Computed values

- baddeleyite-type hafnium(IV) oxide, Hᵢ-Nb_Hf pair, total magnetic moment 1 μB for q = +1 and 0 μB for q = 0, metastable configuration at q = +1: DFT-r2SCAN (remark: a lower electronic state was found; one vibration describes it poorly; the host also self-traps holes; such barriers missed their lab check, and real ones can be far lower) ΔEb for h⁺ capture (Marcus), initial charge state 0 0.00 eV